Simulation summary

Formula & Symmetry & Case & Theory & Result \\
\hline
TiInAlZnO$_6$ & R3 & - & LDA+U & CBM effective mass 0.67 m0 \\
In$_2$Cu & P4/nmm & on the lattice of AuIn2 & PBEsol & out-of-plane (c-axis) ρλ product 10.09 10⁻¹⁶ Ω m² \\
Mg$_2$AsPSe$_6$ & R3 & - & r2SCAN+D3(BJ) & CBM effective mass 0.60 m0 \\
ordered In$_{0.5}$Ga$_{0.25}$Al$_{0.25}$N & Pm & - & evGW0@r2SCAN & calculated minimum direct band gap 1.455 eV \\